Computed values

Task: estimate the r2SCAN meta-GGA result for Zn2Pt2Ca3P4 (P-3m1).
Answer: intraband plasma frequency 3.98 eV, rms Fermi velocity ⟨v_F²⟩^(1/2) 7.12 ×10⁵ m/s, ρλ 25.2 ×10⁻¹⁶ Ω m², minimum plasma frequency 0.27 eV, largest principal plasma frequency 4.87 eV and figure of merit ρλ along the optimal transport axis 16.9 ×10⁻¹⁶ Ω m²